| compound | symmetry | case | functional | result |
|---|---|---|---|---|
| Sn3Cu4AgNi8 | Pmmm | substitutional Ge impurity at the Sn site (GeSn) (site 1 of 2), 1 out of 6 | GGA-PBEsol | density of states within about 0.4 eV of the Fermi level 0.475 states/eV per atom |
| Cd2ZnS2Se | R3 | P substituting for Se (next to 4 Cd), 1 in 4 | r²SCAN | substitution energy 2.32 eV |
| CaBa2SeO6 | Fm-3m | (110) face, slab thickness = 5.8 Å | r²SCAN | electron affinity 2.65 eV |
| Au2MgSrGe2 | P-3m1 | - | HSE | density of states within about 0.2 eV of the Fermi level 0.308 states/eV per atom |